Calculations on CaTi2O5 (Cmcm, No. 63) with r²SCAN yield a magnitude of the Ti quadrupole coupling constant of 8.51 MHz and a highest zero-field quadrupole resonance frequency of the Ti nuclei of 1.71 MHz.
Calculations on NbVCSe2 (P3m1) with r2SCAN+rVV10 yield a magnitude of the V quadrupole coupling constant of 2.21 MHz, a highest zero-field quadrupole resonance frequency of the V nuclei of 0.473 MHz, a Vzz(C) of 0.35 ×10²¹ V/m² and a η of the EFG at C of 0.00.
Calculations on BaMgGe (P63/mmc) with r²SCAN yield a magnitude of the Mg quadrupole coupling constant of 17.2 MHz, a highest zero-field quadrupole resonance frequency of the Mg nuclei of 5.17 MHz, a Vzz(Ge) of 0.43 ×10²¹ V/m², a η of the EFG at Ge of 0.00, a magnitude of the Ge quadrupole coupling constant of 2.06 MHz and a highest zero-field quadrupole resonance frequency of the Ge nuclei of 0.343 MHz.
Calculations on LaCrWO6 (P-31c, No. 163) with r2SCAN+U yield a magnitude of the Cr quadrupole coupling constant of 0.068 MHz, a highest zero-field quadrupole resonance frequency of the Cr nuclei of 0.034 MHz, a Vzz(W) of 6.43 ×10²¹ V/m², a η of the EFG at W of 0.00, a Vzz(O) of -1.86 ×10²¹ V/m² and a η of the EFG at O of 0.78.
Calculations on V2MoPt (P4/mmm, No. 123) with r²SCAN yield a magnitude of the Mo quadrupole coupling constant of 3.24 MHz and a highest zero-field quadrupole resonance frequency of the Mo nuclei of 0.973 MHz.
With r²SCAN, we obtain for Pt5GaAl2 (Pbam, No. 55) a magnitude of the Al quadrupole coupling constant of 5.00 MHz and a highest zero-field quadrupole resonance frequency of the Al nuclei of 1.46 MHz.
Calculations on C9H11NO4S (P21) with r2SCAN+rVV10 yield a magnitude of the S quadrupole coupling constant of 6.10 MHz and a highest zero-field quadrupole resonance frequency of the S nuclei of 3.05 MHz.
Calculations on K2Cu2HgCl6 (C2/m, No. 12) with r2SCAN+rVV10 yield a magnitude of the Cu quadrupole coupling constant of 58.8 MHz and a highest zero-field quadrupole resonance frequency of the Cu nuclei of 29.4 MHz.
Calculations on Zn2TiON2 (Cmc2_1, No. 36) with r²SCAN yield a magnitude of the Ti quadrupole coupling constant of 21.2 MHz, a highest zero-field quadrupole resonance frequency of the Ti nuclei of 4.37 MHz, a Vzz(O) of 0.96 ×10²¹ V/m², a η of the EFG at O of 0.19, a magnitude of the O quadrupole coupling constant of 0.595 MHz and a highest zero-field quadrupole resonance frequency of the O nuclei of 0.177 MHz.
With r²SCAN, we obtain for Y4Pd2Zn (R-3m, No. 166) a magnitude of the Zn quadrupole coupling constant of 0.842 MHz and a highest zero-field quadrupole resonance frequency of the Zn nuclei of 0.253 MHz.
With r²SCAN, we obtain for Ti2MnPdPt2Al2 (P-4m2, No. 115) a magnitude of the Mn quadrupole coupling constant of 1.30 MHz, a highest zero-field quadrupole resonance frequency of the Mn nuclei of 0.390 MHz, a Vzz(Pd) of 1.26 ×10²¹ V/m², a η of the EFG at Pd of 0.00, a magnitude of the Pd quadrupole coupling constant of 20.0 MHz and a highest zero-field quadrupole resonance frequency of the Pd nuclei of 6.01 MHz.
With r2SCAN+rVV10, we obtain for CsBeUS4 (P21/m) a magnitude of the Be quadrupole coupling constant of 0.111 MHz and a highest zero-field quadrupole resonance frequency of the Be nuclei of 0.057 MHz.
With r²SCAN, we obtain for Mg3Al4Ge2 (P-62m, No. 189) a magnitude of the Ge quadrupole coupling constant of 6.85 MHz and a highest zero-field quadrupole resonance frequency of the Ge nuclei of 1.14 MHz.
With r²SCAN, we obtain for BaScF5 (Immm, No. 71) a magnitude of the Sc quadrupole coupling constant of 22.6 MHz and a highest zero-field quadrupole resonance frequency of the Sc nuclei of 4.51 MHz.
With r²SCAN, we obtain for Sc3Rh2PdGa3 (P-62m) a magnitude of the Ga quadrupole coupling constant of 16.7 MHz and a highest zero-field quadrupole resonance frequency of the Ga nuclei of 8.51 MHz.
With r²SCAN, we obtain for Sr2ScTaS6 (P2_1/c, No. 14) a magnitude of the Sc quadrupole coupling constant of 4.08 MHz, a highest zero-field quadrupole resonance frequency of the Sc nuclei of 0.858 MHz, a Vzz(Ta) of 4.94 ×10²¹ V/m², a η of the EFG at Ta of 0.34, a magnitude of the Ta quadrupole coupling constant of 379 MHz and a highest zero-field quadrupole resonance frequency of the Ta nuclei of 80.3 MHz.